Computed values

Compound	System	Theory	Remark	Lower bound on log10 of the TiSi₂(001):SiO₂ uptake-rate ratio at 250 °C	Upper estimate of the log10 relative uptake rate, TiSi₂ (001) versus SiO₂, at 250 °C
bare C54-TiSi₂(001) vs. a-SiO₂ (4.1 OH/nm²)	initial uptake of tricarbonyl(trimethylenemethane)ruthenium after the inhibitor butanal (100 Pa; a full layer wherever it stays), at 10 Pa precursor	transition-state theory on optB88-vdW//r²SCAN+rVV10 (no better than guessing on published processes)	r2SCAN+rVV10 missed its lab check on sticking probabilities; first steps on ideal surfaces, not a film's selectivity; one patch of a glass that a learned potential made; the limits are for a further step that takes 1 s or no time; the reference surface relaxed to a lower form; the slab has a lower form; this approach missed its lab check on selectivity; uptake on TiSi2(001) is rough	-17.9	-15.6